Calculated properties

When a vacant nitrogen site complexed with a substitutional carbon impurity at the nitrogen site in h-boron nitride (space group P6₃/mmc, hexagonal) (at the measured lattice, charge +1, spin 1/2, about Cs symmetry, nucleus: B with 2 N at 1.43 to 1.44 Å and 1 C at 1.54 Å, 1.54 Å from the atom with the most spin) is calculated with DD-PBE0 on HSE06 geometries, the isotropic ¹¹B hyperfine coupling a is -18.4 MHz, the axial ¹¹B hyperfine coupling b (A∥ = a + 2b) is -1.73 MHz, the quadrupole coupling eQVzz/h of ¹¹B is 4.05 MHz and the net spin on the atom (in its Voronoi cell) is 0.027 electrons.